DFT results

compound  symmetry  case  functional  remark  result
the reaction IrF6* → IrF5* + F* on Si-terminated IrSi(011) (axes b < a < c) precovered with 3.8 N(CH3)2 per nm²  -  1.57 nm² cell  harmonic transition-state theory on r2SCAN+rVV10//rev-vdW-DF2  the same calculation in rev-vdW-DF2 missed its lab check on clean surfaces' barriers; the layer rearranges into a higher form than its reference, and a lower one may exist; any barrier to entering the layer is left out; may be too fast, as any rise to the separated fragments isn't counted  log10 of the reactive sticking probability at 300 °C, assuming no blocking by the layer 0.0
ZrSiO4  I41/amd  La on Zr's site next to P on Si's site, charge -2, atom: P with 3 O at 1.56 to 1.58 Å and 1 Si at 2.30 Å, part of the defect  PBEsol ΔSCF on r2SCAN geometries  such values missed their lab check, which had only other elements  P 2p BE shift referenced to the phosphorus-on-silicon defect with charge +1 -2.80 eV
SiH2I2* → SiHI2* + H* over Si-terminated CoSi2(111) in the presence of 3.4 acetylacetonate (acac) per nm²  -  1.49 nm² cell, acac: acetylacetonate  harmonic transition-state theory on rev-vdW-DF2  this method missed its lab check on clean surfaces' barriers; the layer has a lower arrangement that the search missed; the surface itself rearranges; counts from the reactant's rearranged layer; the top may be too high, as its layer is in a higher form than the reactant's  log10 of the reactive sticking probability at 300 °C, assuming no blocking by the layer -12.3
hydroxyl-terminated hexagonal La2O3(0001) with a surface OH density of 10.0 nm⁻²  -  surface O atom (bonded to H and 2 La; accepting an H bond from O, donating an H bond to Cl; level with the adsorbate-free surface's top heavy atom) beside reacted SiHCl3 (split into Cl2HSi (on O) and Cl (on La)), θ = 0.83 nm⁻²  r2SCAN ΔSCF on r2SCAN+rVV10 geometries  its lab check passed, but had no case like this; one of several forms of this termination; the surface is metastable, as it has a lower form; the substrate's O line converged slowly; other products may be lower; a little less sure, as it converged slowly  O 1s core-level shift with respect to the substrate line 2.47 eV; screening component of the substrate-referenced oxygen 1s binding-energy shift 1.40 eV
BAs (space group F-43m) doped with 5.7×10²⁰ cm⁻³ Si occupying 1.56% of the As sublattice  -  neutral dopants on a regular lattice, r2SCAN cell of the dopant-free crystal, SOC off  TASK on r2SCAN geometries  not checked against measurements  ΔEV on doping (host-core aligned) 0.075 eV; VBM spectral weight 98 %; Si character of the VBM 1.6 %; doping-induced conduction band edge shift (aligned at the host cores) 0.033 eV; spectral weight PKm(k) of the conduction band edge state 100 %; Si contribution to the conduction band minimum 0.4 %
HfN  Fm-3m  free-standing 0.48 nm thick (110) film, 3 atomic layers  RPBE on rescaled r2SCAN geometries  not checked against measurements  energy per atom relative to the bulk crystal at 0 K 0.763 eV atom⁻¹; energy relative to bulk, normalised to the nominal surface area (T = 0 K) 2.50 J/m2
amorphous gallium-zinc oxide (5:1 Ga:Zn)  -  O atom (bonded to 2 Ga and 1 Zn; 3.08 Å from the defect) at an O vacancy with one H 2.1 Å away (charge -1; as H on metal; the missing O was bonded to 3 Ga; the metals nearest to the vacant site are Ga at 1.5 Å, Ga at 1.7 Å, Ga at 2.5 Å, Ga at 3.5 Å and Zn at 3.5 Å)  DFT (r2SCAN)  such values missed their lab check; a learned potential made the glass; metals trap two of the electrons  ¹⁷O quadrupole coupling constant (C_Q) 5.03 MHz; EFG asymmetry parameter η 0.47
amorphous indium-zinc oxide (1:2 In:Zn)  -  O atom (bonded to 1 In and 3 Zn; 2.99 Å from the defect) at an O vacancy with one H 2.6 Å away (charge -1; as H on metal; the missing O was bonded to 2 In and 1 Zn; the metals nearest to the vacant site are Zn at 1.7 Å, In at 1.7 Å, In at 1.9 Å, In at 3.2 Å and Zn at 3.7 Å)  DFT (r2SCAN)  not checked against measurements; a learned potential made the glass; metals trap two of the electrons, and in HSE06 such forms are almost never as stable as charge +1; without the cell's charged background, about 0.2 eV higher per unit of positive charge; with the core hole its sign may differ  initial-state chemical shift of the O 1s binding energy from its mean in the defect-free film -0.22 eV; O 1s binding energy shift without final-state effects, relative to the same atom in the absence of the defect -0.09 eV